First-principles data

We ran DFT (r2SCAN) on intermetallic ZrTi (P-6m2) (1 + 1 superlattice) and found that its volume is 20.4 Å³ per atom. We ran DFT (r2SCAN) on Mg4SiGe (P4/nmm) (2 + 2 superlattice) and found that its formation energy is -0.28 eV per atom. When a nanosheet of InTe (indium telluride) (two layers, turned 180°, Te over In) is calculated with PBE+D3(BJ), the electron affinity is 4.11 eV. When a nanosheet of BiSbTe3 (two layers, parallel, Te over a deeper Te) is calculated with PBEsol+D3(BJ) (remark: doubtful), the ionization energy is 4.84 eV. We ran DFT-LDA on intermetallic Zr3Hg (Pm-3n) and found that its calculated band gap is 0.00 eV. When Ta2MoWCN (P2/m) (2 + 2 superlattice) is calculated with DFT (r2SCAN), the density is 14.22 g/cm³, the mean distance to the nearest neighbour is 2.136 Å, the lattice constant a is 5.343 Å, the lattice constant b is 3.071 Å, the lattice constant c is 9.505 Å and the β of the conventional cell is 90.40 °. We ran PET-OMat-S (machine-learned potential) on PbSnSSe (R3m) and found that its bulk modulus is 38 GPa. We ran DFT (r2SCAN) on HfZrN2 (hafnium zirconium nitride) (C2/m) and found that its volume is 11.8 Å³ per atom. We ran DFT-LDA on a sheet of ZrS2 (two layers, parallel, S over S) and found that its electron affinity is 5.88 eV. We ran r2SCAN+D3(BJ) on a nanosheet of TaS2 (tantalum sulfide) (two layers, parallel, S over a deeper S) and found that its lattice constant a is 3.368 Å, its mean distance to the nearest neighbour is 2.466 Å, its height between the outermost atoms is 8.970 Å and its spacing of the two layers' centres is 5.933 Å. We ran DFT (PBE) on Zr2Ta2Si3Ge (Pm) and found that its formation energy is -0.37 eV per atom. When NbWSe2S2 (P-6m2) (4 + 4 superlattice) is calculated with GFN1-xTB (tight binding), the density of states within about 0.4 eV of the Fermi level is 0.530 states/eV per atom. When In2AlGaSSe3 (P3m1) (1 + 1 superlattice) is calculated with PET-OMat-S+D3(BJ) (machine-learned potential), the volume is 26.0 Å³ per atom. We ran r2SCAN+rVV10 on Ni2SeS (P-3m1) (2 + 2 superlattice) (remark: doubtful: it includes the strain energy of another functional's geometry) and found that its formation energy is -0.34 eV per atom. We ran DFT (r2SCAN) on Ba4BiSb (barium bismuth antimonide) (I4mm) (1 + 1 superlattice) and found that its calculated band gap is 0.00 eV. When Li2NaSi (I4/mmm) is calculated with DFT (PBE), the formation energy is -0.07 eV per atom.